Al₂ScSi₂ [P3̄m1] by DFT-PBEsol -> resistivity times mean free path, ρλ (along c) 107.2 10⁻¹⁶ Ω m²
Y3Ru2Cd [P4/mmm], on the lattice of Y3Ru2In by DFT-r2SCAN -> resistivity times mean free path, ρλ (along c) 13.57 10⁻¹⁶ Ω m²
CuPdNi2Ge2 [P4mm] by DFT-r2SCAN -> resistivity times mean free path, ρλ (along c) 17.54 10⁻¹⁶ Ω m²
Ru₂YSrSi₂ [P4mm], lattice fixed to that of LaYRu₂Si₂ by DFT-PBEsol -> resistivity times mean free path, ρλ (along c) 15.50 10⁻¹⁶ Ω m²